Ca₃Zn₂Si₂ (C2/m) by r2SCAN -> mean ε2 over 800–2500 nm (interband only, no Drude term) 14
Rb₂Mg₅Pb₃ (I4/mmm) by r2SCAN -> mean ε2 over 800–2500 nm (interband only, no Drude term) 10
KPdSb₂ (R3m) by r2SCAN+rVV10 -> mean ε2 over 800–2500 nm (interband only, no Drude term) 12
La₂Ir₃PdGa₄ (P4̄m2) by r2SCAN -> mean ε2 over 800–2500 nm (interband only, no Drude term) 41
CsCd₂ (Imma) by r2SCAN -> mean ε2 over 800–2500 nm (interband only, no Drude term) 17
YScAl (Cmcm) by r2SCAN -> mean ε2 over 800–2500 nm (interband only, no Drude term) 25
Ba₆NiPt₂ (C2/m) by r2SCAN+rVV10 -> mean ε2 over 800–2500 nm (interband only, no Drude term) 19
LaRh₂AsP (P4/nmm) by r2SCAN -> mean ε2 over 800–2500 nm (interband only, no Drude term) 32
Y₃RuZn₂ (Cmmm) by r2SCAN -> mean ε2 over 800–2500 nm (interband only, no Drude term) 33
BaCu₅P₃ (Cmcm) by r2SCAN -> mean ε2 over 800–2500 nm (interband only, no Drude term) 20
Co₂NiPtAl₄ (R3̄m) by r2SCAN -> mean ε2 over 800–2500 nm (interband only, no Drude term) 12
Pt6AgZn (P4/mmm) by r2SCAN -> mean ε2 over 800–2500 nm (interband only, no Drude term) 54
Y4AgS2 (Cmcm) by r2SCAN -> mean ε2 over 800–2500 nm (interband only, no Drude term) 26
MnPdAl₂ (P4/mmm) by r2SCAN -> mean ε2 over 800–2500 nm (interband only, no Drude term) 10
VCrCo₂ (P4/mmm) by r2SCAN -> mean ε2 over 800–2500 nm (interband only, no Drude term) 30
Sr2Ir2InSi (P4mm) by r2SCAN -> mean ε2 over 800–2500 nm (interband only, no Drude term) 15